Relaxed structures from a DFT study of Zn at the coincidence interface of Rh(111) with Si-terminated 3C-SiC(111)

They can include metastable forms and reference structures, such as a clean host or a free molecule. Learned potentials proposed many of the starting structures, and made any amorphous part.

A slab (C36Rh84Si36Zn, net moment 1.4 μB), relaxed in r2SCAN with the first 30 atoms held:
157
Lattice="8.0618 4.6545 0 -8.0618 4.6545 0 0 0 36.14" pbc="T T F"
Si -5.377 3.107 14.035
Si -0.003 3.106 14.035
Si 5.372 3.107 14.035
Si -2.696 4.651 14.035
Si 2.679 4.651 14.035
Si 8.054 4.651 14.035
Si -5.374 6.2 14.035
Si 0 6.201 14.035
Si 5.375 6.201 14.035
C -4.483 4.653 14.525
C 0.892 4.653 14.525
C 6.267 4.653 14.525
C 0.892 1.55 14.658
C -1.795 3.102 14.677
C 3.579 3.101 14.677
C -1.795 6.204 14.658
C 3.579 6.204 14.658
C 0.892 7.756 14.677
Rh -3.145 2.312 16.517
Rh -0.436 2.327 16.517
Rh 2.23 2.311 16.517
Rh -7.179 4.664 16.517
Rh -1.804 4.665 16.517
Rh 3.57 4.665 16.517
Rh -3.123 6.982 16.517
Rh -0.457 6.966 16.517
Rh 2.251 6.982 16.517
Rh -4.483 4.653 16.585
Rh 0.892 4.653 16.585
Rh 6.267 4.653 16.585
Zn 3.566 3.126 4.692
Si 2.737 1.603 6.4
Si 5.298 3.08 6.401
Si 2.715 4.6 6.412
Si -5.349 3.103 6.497
Si -0.005 3.119 6.484
Si -2.694 4.661 6.498
Si -0.021 6.18 6.496
Si 5.355 6.215 6.483
Si -0.009 0.008 6.81
C 0.905 1.553 7.047
C 6.257 4.644 7.043
C -1.796 3.102 7.08
C -4.485 4.664 7.075
C 0.904 4.653 7.076
C -1.803 6.212 7.08
C 3.573 6.194 7.081
C 0.892 7.756 7.055
C 3.579 3.102 7.226
Si 0.901 1.559 9.009
Si -1.797 3.105 8.994
Si 3.581 3.098 9.033
Si 0.893 4.649 8.978
Si 6.254 4.649 9.004
Si -4.476 4.66 8.981
Si -1.805 6.202 8.986
Si 3.582 6.201 8.983
Si 0.895 7.751 9.02
C -0.901 1.547 9.602
C -3.59 3.104 9.602
C 1.779 3.106 9.626
C -6.268 4.654 9.605
C -0.896 4.654 9.602
C 4.479 4.661 9.626
C -3.584 6.194 9.63
C 1.788 6.199 9.6
C -0.903 7.756 9.605
Si -0.902 1.549 11.512
Si -3.587 3.104 11.507
Si 1.779 3.102 11.518
Si -6.269 4.654 11.513
Si -0.898 4.652 11.507
Si 4.482 4.659 11.518
Si -3.584 6.195 11.517
Si 1.787 6.201 11.509
Si -0.903 7.756 11.513
C -2.694 1.563 12.125
C 2.679 1.56 12.123
C -0.014 3.092 12.125
C -2.678 4.648 12.126
C -8.054 4.652 12.118
C 2.694 4.652 12.119
C -0.008 6.214 12.118
C -2.698 7.747 12.124
C 2.677 7.746 12.118
Rh 0.89 1.549 18.67
Rh -1.8 1.562 18.736
Rh -5.837 3.867 18.736
Rh -3.127 3.872 18.736
Rh -0.462 3.867 18.735
Rh 2.248 3.872 18.736
Rh 4.912 3.867 18.735
Rh -4.487 6.217 18.736
Rh -1.797 6.203 18.67
Rh 0.887 6.217 18.736
Rh 3.578 6.203 18.67
Rh -0.439 8.526 18.736
Rh -0.454 0.773 20.903
Rh -4.485 3.098 20.903
Rh -1.797 3.1 20.933
Rh 0.889 3.098 20.903
Rh 3.577 3.1 20.933
Rh -5.83 5.427 20.904
Rh -3.141 5.428 20.902
Rh -0.456 5.427 20.903
Rh 2.234 5.428 20.903
Rh 4.918 5.427 20.903
Rh -1.798 7.752 20.903
Rh 0.89 7.754 20.933
Rh -3.144 2.324 23.106
Rh -0.454 2.321 23.107
Rh 2.231 2.324 23.107
Rh -7.171 4.652 23.107
Rh -4.485 4.651 23.11
Rh -1.796 4.652 23.107
Rh 0.889 4.651 23.11
Rh 3.578 4.652 23.107
Rh 6.264 4.651 23.11
Rh -3.141 6.976 23.107
Rh -0.457 6.979 23.106
Rh 2.233 6.976 23.107
Rh -1.799 1.546 25.314
Rh 0.888 1.547 25.308
Rh -5.83 3.875 25.314
Rh -3.144 3.874 25.314
Rh -0.455 3.875 25.314
Rh 2.231 3.874 25.314
Rh 4.919 3.875 25.314
Rh -4.486 6.201 25.314
Rh -1.799 6.202 25.308
Rh 0.888 6.201 25.314
Rh 3.576 6.202 25.308
Rh -0.456 8.529 25.314
Rh -0.453 0.772 27.491
Rh -4.486 3.099 27.492
Rh -1.798 3.099 27.492
Rh 0.888 3.099 27.492
Rh 3.576 3.099 27.492
Rh -5.83 5.427 27.492
Rh -3.141 5.427 27.491
Rh -0.455 5.427 27.491
Rh 2.234 5.427 27.491
Rh 4.919 5.427 27.492
Rh -1.799 7.753 27.492
Rh 0.889 7.754 27.492
Rh -3.146 2.321 29.645
Rh -0.456 2.321 29.645
Rh 2.229 2.321 29.645
Rh -4.488 4.649 29.645
Rh 0.887 4.649 29.645
Rh 6.261 4.649 29.645
Rh -7.176 4.651 29.645
Rh -1.801 4.651 29.645
Rh 3.573 4.651 29.645
Rh -3.143 6.976 29.645
Rh -0.458 6.975 29.645
Rh 2.231 6.976 29.645

A slab (C36Rh84Si36Zn, net moment 1.5 μB), relaxed in r2SCAN with the first 30 atoms held:
157
Lattice="8.0618 4.6545 0 -8.0618 4.6545 0 0 0 36.14" pbc="T T F"
Si -5.377 3.107 14.035
Si -0.003 3.106 14.035
Si 5.372 3.107 14.035
Si -2.696 4.651 14.035
Si 2.679 4.651 14.035
Si 8.054 4.651 14.035
Si -5.374 6.2 14.035
Si 0 6.201 14.035
Si 5.375 6.201 14.035
C -4.483 4.653 14.525
C 0.892 4.653 14.525
C 6.267 4.653 14.525
C 0.892 1.55 14.658
C -1.795 3.102 14.677
C 3.579 3.101 14.677
C -1.795 6.204 14.658
C 3.579 6.204 14.658
C 0.892 7.756 14.677
Rh -3.145 2.312 16.517
Rh -0.436 2.327 16.517
Rh 2.23 2.311 16.517
Rh -7.179 4.664 16.517
Rh -1.804 4.665 16.517
Rh 3.57 4.665 16.517
Rh -3.123 6.982 16.517
Rh -0.457 6.966 16.517
Rh 2.251 6.982 16.517
Rh -4.483 4.653 16.585
Rh 0.892 4.653 16.585
Rh 6.267 4.653 16.585
Zn -6.309 4.653 4.63
Si -5.404 3.141 6.377
Si -8.04 4.653 6.394
Si -5.403 6.164 6.377
Si -2.672 1.546 6.481
Si 0.002 3.057 6.514
Si -2.718 4.653 6.524
Si 0.002 6.249 6.513
Si -2.672 7.76 6.481
Si 2.692 4.653 6.811
C 3.577 3.091 7.035
C 3.577 6.215 7.034
C 0.894 1.544 7.136
C -1.795 3.102 7.088
C -4.486 4.653 7.128
C 0.89 4.653 7.051
C 6.278 4.653 7.064
C -1.795 6.203 7.088
C 0.895 7.761 7.136
Si 0.892 1.541 8.997
Si -1.795 3.093 8.999
Si 3.579 3.092 9.005
Si -4.492 4.653 8.987
Si 0.891 4.653 9.022
Si 6.277 4.653 8.975
Si -1.795 6.212 8.998
Si 3.579 6.214 9.004
Si 0.892 7.764 8.998
C -0.902 1.546 9.613
C -3.587 3.104 9.607
C 1.787 3.102 9.614
C -6.271 4.653 9.625
C -0.899 4.653 9.602
C 4.48 4.653 9.595
C -3.587 6.202 9.608
C 1.787 6.203 9.614
C -0.903 7.759 9.613
Si -0.903 1.545 11.511
Si -3.589 3.1 11.512
Si 1.788 3.103 11.517
Si -6.272 4.653 11.514
Si -0.896 4.653 11.513
Si 4.479 4.653 11.508
Si -3.589 6.206 11.512
Si 1.788 6.202 11.517
Si -0.903 7.76 11.511
C -2.696 1.559 12.122
C 2.68 1.56 12.123
C -0.011 3.092 12.12
C -8.055 4.652 12.124
C -2.681 4.652 12.114
C 2.697 4.652 12.122
C -0.009 6.215 12.12
C -2.698 7.748 12.122
C 2.678 7.746 12.123
Rh 0.889 1.548 18.67
Rh -1.801 1.562 18.736
Rh -5.837 3.867 18.735
Rh -3.127 3.872 18.736
Rh -0.463 3.866 18.735
Rh 2.247 3.871 18.736
Rh 4.912 3.867 18.735
Rh -4.488 6.216 18.736
Rh -1.798 6.203 18.67
Rh 0.886 6.217 18.736
Rh 3.577 6.203 18.67
Rh -0.44 8.526 18.736
Rh -0.455 0.772 20.903
Rh -4.486 3.097 20.903
Rh -1.799 3.099 20.933
Rh 0.888 3.097 20.903
Rh 3.576 3.099 20.933
Rh -5.832 5.426 20.903
Rh -3.142 5.427 20.903
Rh -0.457 5.426 20.904
Rh 2.232 5.427 20.903
Rh 4.917 5.426 20.904
Rh -1.799 7.752 20.903
Rh 0.889 7.753 20.933
Rh -3.146 2.323 23.107
Rh -0.456 2.32 23.107
Rh 2.229 2.323 23.107
Rh -4.487 4.65 23.11
Rh 0.887 4.65 23.11
Rh 6.262 4.65 23.11
Rh -7.173 4.651 23.107
Rh -1.798 4.651 23.107
Rh 3.576 4.651 23.107
Rh -3.143 6.975 23.107
Rh -0.458 6.978 23.107
Rh 2.232 6.975 23.107
Rh -1.801 1.545 25.314
Rh 0.886 1.546 25.309
Rh -5.832 3.874 25.314
Rh -3.146 3.873 25.314
Rh -0.458 3.874 25.314
Rh 2.229 3.873 25.314
Rh 4.917 3.874 25.314
Rh -4.488 6.2 25.314
Rh -1.801 6.201 25.309
Rh 0.886 6.2 25.314
Rh 3.573 6.201 25.309
Rh -0.459 8.528 25.314
Rh -0.456 0.771 27.491
Rh -4.488 3.097 27.492
Rh -1.801 3.098 27.492
Rh 0.886 3.097 27.492
Rh 3.574 3.098 27.493
Rh -5.832 5.426 27.492
Rh -3.143 5.425 27.491
Rh -0.457 5.426 27.492
Rh 2.231 5.425 27.491
Rh 4.917 5.426 27.492
Rh -1.801 7.752 27.492
Rh 0.886 7.752 27.492
Rh -3.148 2.319 29.645
Rh -0.459 2.32 29.645
Rh 2.226 2.319 29.645
Rh -7.179 4.649 29.645
Rh -4.491 4.648 29.644
Rh -1.804 4.649 29.645
Rh 0.884 4.648 29.644
Rh 3.57 4.649 29.645
Rh 6.258 4.648 29.644
Rh -3.146 6.974 29.645
Rh -0.461 6.974 29.645
Rh 2.229 6.974 29.645
